Computed values

| Crystal | Symmetry | Case | Functional | Remark | Result | experiment |
|---|---|---|---|---|---|---|
| MnV₄PtC₂ | No. 71 | - | r2SCAN | - | mean density of states in a window of roughly ±0.4 eV centred on E_F 0.528 states/eV per atom; Hill shear modulus 136.6 GPa; polycrystalline Young's modulus (Hill) 351.9 GPa; Poisson's ratio ν_H in the Hill approximation 0.289; polycrystalline longitudinal sound velocity 7.156 km/s; polycrystalline shear wave velocity 3.901 km/s | - |
| Ti₁₂PtIn₃ | No. 123 | - | r2SCAN | - | lattice parameter a 4.121 Å; c lattice constant 16.45 Å | - |
| MgCd5S2Te4 | Cm | neutral Mg interstitial, 24-atom cell, from the pure elements | rev-vdW-DF2 | doubtful: it includes the strain energy of another functional's geometry | defect formation enthalpy ΔH_f 0.75 eV | - |
| Rh | Fm-3m | Si substituting for Rh, 1 in 27 | rev-vdW-DF2 | doubtful: it includes the strain energy of another functional's geometry | substitution energy E_sub -1.06 eV | - |
| AgZnIn | P3m1 | - | HSE03 | - | calculated bandgap 0.00 eV | - |
| HfSeTe | Cm | sheet, 2 layers | r2SCAN+D3(BJ) | - | ionization potential 4.92 eV | - |
| Tl2CO3 | C2/m | (001) surface, 6.4 Å film | TM | doubtful: it includes the strain energy of another functional's geometry | surface energy per unit area 0.16 J/m^2 | - |
| Sc₂NiZn₃ | No. 166 | - | WC | - | mean density of states in a window of roughly ±0.4 eV centred on E_F 0.845 states/eV per atom | - |
| MoOCl₃ (molybdenum trichloride oxide) | No. 5 | neutral chlorine-site vacancy (site 1 of 3), 30 atoms per supercell | SCAN0 | - | total spin magnetic moment of the cell 7 μ_B | - |
| Nb₂Co₃Zn₂(112̄0) | No. 166 | 10.5 Å slab | PBEsol | - | mean density of states in a window of roughly ±0.2 eV centred on E_F 0.643 states/eV per atom; spin polarisation near the Fermi level 10.16 %; maximum spin magnetic moment on a single atom 0.929 μ_B | - |
| Sr4GaBi | C2/c | Pb substituting for Bi, 1 in 4 | HISS | - | mean density of states in a window of roughly ±0.4 eV centred on E_F 0.507 states/eV per atom | - |
| Sc3BiS6 | P21/m | - | TM | - | calculated bandgap 1.60 eV | - |
| ordered Rh₂ZnSn₀.₅Si₀.₅ | No. 123 | bismuth-for-tin substitution, 1 of 4 replaced | PBEsol | - | mean density of states in a window of roughly ±0.4 eV centred on E_F 0.340 states/eV per atom | - |
| Cs₅AuAs₂ | No. 166 | - | HSE06 | - | incompressibility 16 GPa | - |
| Pu (plutonium) | No. 70 | - | HSE06 | - | calculated bandgap 0.00 eV | band gap 0 eV (γ, orthorhombic, metallic, no gap) |
| Co₆Hf₂ZrSi₆ | No. 12 | iron-for-cobalt substitution (site 2 of 2), 1 of 12 replaced | SG4 | - | mean density of states in a window of roughly ±0.4 eV centred on E_F 0.552 states/eV per atom | - |
| In₃Ge | No. 139 | - | RPA@r2SCAN | doubtful: the cell and its end members may not have kept one structure | mixing energy relative to In and Ge in the I4/mmm structure 15.89 meV/atom | - |
| RbK₂P | No. 225 | - | PET-MAD-S 1.6 (machine-learned potential) | - | formation energy from the elements -0.31 eV atom⁻¹ | - |
| ordered Cu₂SiTe₀.₅Se₂.₅ | No. 1 | - | PBEsol | - | calculated bandgap 0.16 eV | - |
| Cd₂ZnS₃ | No. 31 | neutral zinc antisite on the cadmium site (site 2 of 2), 24 atoms per supercell | PBEsol | - | calculated largest eigenvalue gap in the neighborhood of the Fermi level 1.210 eV; calculated electronic gap between occupied and empty levels 1.210 eV | - |
| Tl2ZrBr6 | - | (001) film, about 12 Å thick (on the ordered crystal's own axes), with Cl for the outermost Br | HSE06 | - | conduction band minimum below the vacuum level 3.65 eV | - |
| MgZn3W4O16 | P2 | neutral Zn-on-W antisite (site 1 of 3), 24-atom cell, from the pure elements | r2SCAN | doubtful | defect formation enthalpy ΔH_f 11.08 eV | - |
| Mg₆Ag₅Sn | No. 12 | neutral magnesium-site vacancy (14-fold site), 24-atom supercell, elemental reference states | PBEsol | - | defect formation enthalpy ΔH_f 1.24 eV | - |
| CaTi2WO8 | C2/m | (100) surface, 10.5 Å film | LDA | - | ionization potential 7.09 eV | - |
| Hf₂S (dihafnium sulfide) | No. 194 | iodine-for-sulfur substitution, 1 of 8 replaced | MACE-MPA-0 (machine-learned potential) | - | substitution energy E_sub 3.43 eV | - |
| ordered In₀.₂₅Al₀.₇₅P | No. 6 | - | HSE06 | - | calculated largest eigenvalue gap in the neighborhood of the Fermi level 2.270 eV; calculated electronic gap between occupied and empty levels 2.270 eV | - |
| Rb3As2 | C2/c | (110) surface, 12.6 Å film | PBEsol | - | work function 1.94 eV | - |
| CdAl₄Sb₄S | No. 160 | - | MGGAC | - | calculated largest eigenvalue gap in the neighborhood of the Fermi level 1.549 eV; calculated electronic gap between occupied and empty levels 1.549 eV | - |
| Ca₃PdAg₂ | No. 123 | nickel-for-palladium substitution, 1 of 4 replaced | r2SCAN | - | mean density of states in a window of roughly ±0.4 eV centred on E_F 0.564 states/eV per atom | - |
| ordered Zr₀.₅Ti₀.₅S₂ | - | 2D slab | HSE12s | - | ionization potential 6.87 eV | - |
| Co4NiCu2 | R3m | (11-20) surface, 6.1 Å film | r2SCAN+rVV10 | - | magnetization M 1.18 Bohr magnetons per atom | - |
| TiTaMo₄ | No. 65 | - | EAM (force field) | without LO-TO splitting | highest phonon wavenumber at q = 0 (without LO–TO splitting) 283 cm⁻¹ | - |